Task: estimate the rev-vdW-DF2 result for the band of the bend of SiH bonded to three Si (2 modes per cell) at the reacting site after the step N-H* + SiMe3(NMe2) → N-SiMe3* + HNMe2 on NH₂/H-terminated Si(100)-(2×1) (one of each per dimer, all NH₂ on the same side of the dimer row) (1.2 nm² supercell) (remark: the product may have lower forms).
Answer: harmonic band position averaged over modes with intensities as weights 590 1/cm

Task: estimate the DFT-PBEsol result for the band of the antisymmetric P-H stretch of PH2 bonded to Ge (one mode per cell) at the reacting site after the step PH3(g) → PH2* + H* (at two bonded surface atoms (bare Ge and bare Ge)) on otherwise H-saturated Ge(110) surface (1.4 nm² supercell) (remark: the product may have lower forms).
Answer: harmonic frequency ω 2272 1/cm

Task: estimate the RPBE at r2SCAN's lattice result for B on Si's site next to interstitial Cu in α-quartz SiO2 [P3221] (charge 0, C1 symmetry, local vibrational mode: the highest of 4, mostly of atoms other than the defect's B, in a phonon gap) (remark: its lab check passed, but had no case like this).
Answer: harmonic frequency ω 984 1/cm

Task: estimate the RPBE at r2SCAN's lattice result for carbon at the silicon position complexed with carbon at the silicon position (C_Si–C_Si) in beta-Si₃N₄ [P6₃/m] (charge +1, Cs symmetry, local vibrational mode: the 2nd highest of 5).
Answer: harmonic frequency ω 1204 1/cm

Task: estimate the rev-vdW-DF2 result for the band of the N-H stretch of hydrogen-bonded NH2 bonded to Al (one mode per cell) at the reacting site after the step N-H* + HfCl4 → N-HfCl3* + HCl on AlN(101̄0) passivated with one NH₂ group on every outermost Al and one H atom on every outermost N (0.9 nm² supercell) (remark: the product may have lower forms).
Answer: harmonic frequency ω 3240 1/cm

Task: estimate the r2SCAN+rVV10 result for the band of the symmetric C-H stretch of CH3 bonded to O (3 modes per cell) at the reacting site after the step O-H* + Hf(OMe)4 → O-Hf(OMe)3* + MeOH on hydroxylated monoclinic HfO₂(1̄11) slab carrying 2.3 bridging and 2.3 terminal OH groups per square nanometer (1.3 nm² supercell) (remark: such values missed their lab check in r2SCAN+rVV10; the product may have lower forms).
Answer: harmonic band position averaged over modes with intensities as weights 2983 1/cm, anharmonic frequency (Morse estimate) 2850 1/cm and harmonic wavenumber with deuterium substituted for hydrogen 2135 1/cm

Q: What does RPBE at r2SCAN's lattice give for nitrogen at the oxygen position complexed with strontium at the hafnium position (N_O–Sr_Hf) in hafnium zirconium oxide (HfZrO₄) [Pc] (polar orthorhombic phase, Hf and Zr in alternate (001) planes, charge 0, at a 3-fold site of O, C1 symmetry, local vibrational mode: the only one, mainly a stretch of O-N) (remark: its lab check passed, but had no case like this)?
A: The harmonic frequency ω is 992 1/cm.

Task: estimate the rev-vdW-DF2 result for the band of the C-H stretch of CH bonded to two C (the higher in wavenumber of 2 such; one mode per cell) at the reacting site after the step O-H* + Hf(MeCp)2Me(OMe) → O-Hf(MeCp)2(OMe)* + CH4 on hydroxylated α-Al₂O₃(0001) (15.3 bridging OH/nm²) (1.4 nm² supercell) (remark: such values missed their lab check in r2SCAN+rVV10; the product may have lower forms).
Answer: harmonic frequency ω 3140 1/cm

Task: estimate the HSE06 at r2SCAN's lattice result for hydrogen at an interstitial site complexed with oxygen at an interstitial site (Hᵢ–Oᵢ) in zinc-blende SiGe (an ordered alloy, charge +1, C1 symmetry, local vibrational mode: the 3rd highest of 5 found about its light atoms) (remark: further local modes may be missing).
Answer: vibrational wavenumber in the harmonic approximation using a cell with 64 sites and a single k point 756 1/cm

Task: estimate the PBEsol at r2SCAN's lattice result for titanium at the hafnium position complexed with hydrogen at an interstitial site (Ti_Hf–Hᵢ) in HfSiO₄ [I4₁/amd] (charge +1, C1 symmetry, local vibrational mode: the 2nd highest of 4, a bend or wag of H across its bond to O) (remark: may lie within the host's longitudinal optical band).
Answer: harmonic frequency ω 1122 1/cm

Q: What does HSE06 at r2SCAN's lattice give for silicon on the carbon site (Si_C) in 4H-SiC (4H polytype, charge 0, C3v symmetry, local vibrational mode: the 2nd highest of 2, 2-fold degenerate, in a phonon gap) (remark: its lab check passed, but had no case like this)?
A: The harmonic frequency ω is 675 1/cm.

Task: estimate the HSE06 at r2SCAN's lattice result for a gallium vacancy complexed with hydrogen at an interstitial site (V_Ga–Hᵢ) in gallium nitride (GaN) (charge -2, Cs symmetry, local vibrational mode: the 3rd highest of 4, a bend or wag of H across its bond to N).
Answer: harmonic frequency ω 1053 1/cm

Task: estimate the ωB97X-D3(BJ) result for gaseous VO2Cl⁻ (doublet, anion of: chlorodioxovanadium).
Answer: harmonic frequency 1 of 6 (lowest to highest) 118 1/cm, harmonic frequency 2 of 6 (lowest to highest) 165 1/cm, harmonic frequency 3 of 6 (lowest to highest) 276 1/cm, harmonic frequency 4 of 6 (lowest to highest) 410 1/cm, harmonic frequency 5 of 6 (lowest to highest) 986 1/cm and harmonic frequency 6 of 6 (lowest to highest) 1018 1/cm

Task: estimate the ωB97X-D3(BJ) result for gaseous AuBr3⁻ (doublet, anion of: gold tribromide).
Answer: harmonic frequency 1 of 6 (lowest to highest) 46 1/cm, harmonic frequency 2 of 6 (lowest to highest) 65 1/cm, harmonic frequency 3 of 6 (lowest to highest) 74 1/cm, harmonic frequency 4 of 6 (lowest to highest) 186 1/cm, harmonic frequency 5 of 6 (lowest to highest) 206 1/cm and harmonic frequency 6 of 6 (lowest to highest) 249 1/cm

Task: estimate the r2SCAN+rVV10 result for the band of the up-and-down vibration of H bonded to three Ru (one mode per cell) at the reacting site before the step Cl* + H* → HCl (earlier: HCl dissociates at a bond to H) on adsorbate-free Ru(0001) (1.0 nm² supercell) (remark: such values missed their lab check in r2SCAN+rVV10).
Answer: harmonic frequency ω 1124 1/cm and harmonic wavenumber with deuterium substituted for hydrogen 795 1/cm

Task: estimate the HSE06 at r2SCAN's lattice result for boron at the gallium position complexed with a gallium vacancy (B_Ga–V_Ga) in gallium arsenide (GaAs) (charge -3, Cs symmetry, local vibrational mode: the highest of 3).
Answer: vibrational wavenumber in the harmonic approximation using a cell with 64 sites and a single k point 564 1/cm